Simulation summary

Crystal; Case; Method; Remark; Result
amorphous In-Ga-Zn-O (In:Ga:Zn = 2:3:1); "O atom (bonded to 2 In and 2 Ga; to 1 In and 2 Ga without the defect; 3.08 Å from the defect) at interstitial H (charge -1; as a hydroxyl; nearest metals In at 2.6 Å, In at 2.7 Å, In at 2.7 Å, In at 2.8 Å and In at 2.9 Å)"; r2SCAN; "such values missed their lab check; a learned potential made the glass; it may ionize in a larger cell; metals trap two of the electrons, and in HSE06 such forms are almost never as stable as charge +1; includes a lasting rearrangement of the glass"; "C_Q(¹⁷O) 3.27 MHz; quadrupolar asymmetry 0.71"
amorphous ternary oxide containing indium and gallium in a mole ratio of 1 to 2; O atom (bonded to 1 In and 2 Ga at 1.84 to 2.15 Å) (the higher in coupling of 2 such), sample 7, generated by quenching, no defect introduced; HSE06 on r2SCAN geometries; "such values missed their lab check; a learned potential made the glass"; C_Q(¹⁷O) 6.25 MHz
amorphous ternary oxide containing indium and zinc in a mole ratio of 5 to 1; O atom (bonded to 4 In at 2.07 to 2.36 Å) (the lower in coupling of 2 such), sample 3, generated by quenching, no defect introduced; r2SCAN; "such values missed their lab check; a learned potential made the glass"; "C_Q(¹⁷O) 2.13 MHz; quadrupolar asymmetry 0.64"
amorphous In-Ga-Zn-O (In:Ga:Zn = 1:4:1); "O atom (bonded to 1 In, 2 Ga and 1 Zn; 3.94 Å from the defect) at an O vacancy holding one H (charge -1; as H on metal; the missing O was bonded to 1 In, 2 Ga and 1 Zn; nearest metals Zn at 2.1 Å, In at 2.2 Å, Ga at 2.2 Å, Ga at 2.8 Å and Zn at 3.1 Å)"; HSE06 on r2SCAN geometries; "such values missed their lab check; a learned potential made the glass; it may ionize in a larger cell; metals trap two of the electrons, and in HSE06 such forms are almost never as stable as charge +1; the sign means little, as η is near 1"; C_Q(¹⁷O) 1.55 MHz
amorphous ternary oxide containing indium and zinc in a mole ratio of 2 to 1; "O atom (bonded to 2 In and 1 Zn; 3.75 Å from the defect) at interstitial H (charge -1; as a hydroxyl; nearest metals Zn at 2.4 Å, Zn at 2.7 Å, Zn at 2.7 Å, In at 2.8 Å and In at 2.9 Å)"; HSE06 on r2SCAN geometries; "such values missed their lab check; a learned potential made the glass; it may ionize in a larger cell; metals trap two of the electrons, and in HSE06 such forms are almost never as stable as charge +1; includes a lasting rearrangement of the glass"; C_Q(¹⁷O) 5.41 MHz
amorphous In-Ga-Zn-O (In:Ga:Zn = 2:1:3); "O atom (bonded to 1 In, 1 Ga and 1 Zn; to 2 In, 1 Ga and 1 Zn without the defect; 2.65 Å from the defect) at interstitial H (charge -1; as H on metal; nearest metals Ga at 1.6 Å, In at 2.1 Å, In at 2.9 Å, Zn at 3.4 Å and Ga at 3.7 Å)"; HSE06 on r2SCAN geometries; "such values missed their lab check; a learned potential made the glass; usually not the lowest form at this charge; includes a lasting rearrangement of the glass"; C_Q(¹⁷O) 3.70 MHz
amorphous In-Ga-Zn oxide (In:Ga:Zn = 3:2:1); "O atom (bonded to 4 In; 3.46 Å from the defect) at an O vacancy (charge +2; the missing O was bonded to 4 In; nearest metals In at 2.2 Å, In at 2.4 Å, In at 2.5 Å, In at 2.5 Å and In at 3.0 Å)"; r2SCAN; "such values missed their lab check; a learned potential made the glass"; "C_Q(¹⁷O) -2.38 MHz; quadrupolar asymmetry 0.77"
amorphous ternary oxide containing indium and gallium in a mole ratio of 2 to 1; "O atom (bonded to 3 In and 1 Ga; 3.82 Å from the defect) at an O vacancy (charge 0; the missing O was bonded to 1 In and 2 Ga; nearest metals Ga at 1.7 Å, Ga at 2.0 Å, In at 2.4 Å, In at 2.9 Å and Ga at 3.7 Å)"; r2SCAN; "such values missed their lab check; a learned potential made the glass; it may ionize in a larger cell"; "C_Q(¹⁷O) 2.47 MHz; quadrupolar asymmetry 0.75"